{"compound": "O vacancy near the amorphous ZrO2/amorphous Al2O3 interface", "system": "4.1 Å into the amorphous Al2O3 from interface 1, at a site bonded to 3 Al", "method": "r²SCAN", "remark": "one site in one model; the glass itself may hold the carrier; includes a wider rearrangement of the stack; not converged with the cell's size; the same calculation in HSE06 missed its lab check", "(+1/0) charge transition level above the a-ZrO2 VBM [eV]": 3.62}